First-principles data

Q: What does CCSD(T)//ωB97X-D3(BJ) give for the dissociative (e,2e) reaction of gas-phase ReI leading to I⁺ and atomic Re (remark: not checked against measurements; includes a large, rough spin-orbit shift; a ground state's spin is unsure)?
A: The thermodynamic energy threshold E_thr at 0 K is 12.15 eV.